Computed values

According to DFT (r2SCAN), the (211) surface of LaCu7O12 (Im-3) (ending in O over O and O) has a work function of 7.0 eV.
At the DFT (r2SCAN) level, the (110) surface of Ta3Cr3C (Fd-3m) (ending in Cr over 2 Ta) shows a work function of 4.0 eV.
According to DFT (r2SCAN), the (101) facet of ordered Zr0.5Ti0.5NiCuAl (P-4m2) (a half layer of Cu termination above Cu and 2 Al) has a work function of 4.0 eV.
At the DFT (r2SCAN) level, the (11-20) surface of TbPdIn (P-62m) (ending in 2 Tb over In) shows a work function of 3.4 eV.
According to DFT (r2SCAN), the (101) facet of CaPd2As2 (calcium palladium arsenide) (I4/mmm) (Pd termination above As) has a work function of 4.9 eV.
At the DFT (r2SCAN) level, the (0001) facet of PrNi5 intermetallic (P6/mmm) (PrNi2 termination above 3 Ni) shows a work function of 3.7 eV.
At the DFT (r2SCAN) level, the (011) facet of Tm6Ni2Ga intermetallic (Immm) (a half layer of Ga termination above Tm) shows a work function of 3.3 eV.
Experimentally, CrSi2 (P6222) has a work function of 3.78 eV. At the DFT (r2SCAN) level, the (10-10) facet of hexagonal chromium disilicide (a half layer of Si termination above Cr) shows a work function of 4.6 eV.
According to DFT (r2SCAN), the (0001) surface of Ta3GaC2 (P63/mmc) (ending in Ta over C) has a work function of 5.0 eV.
According to DFT (r2SCAN), the (110) surface of Mg2TiRh5B2 (P4/mbm) (ending in B over MgRh2) has a work function of 4.1 eV.
According to r²SCAN+rVV10, the (103) facet of AsGe5Te4 (I4/mmm) (Te termination above Ge) has a work function of 4.8 eV.
At the DFT (r2SCAN) level, the (001) facet of MnCoAs (manganese cobalt arsenide) (Pnma) (Mn termination above As) shows a work function of 4.2 eV.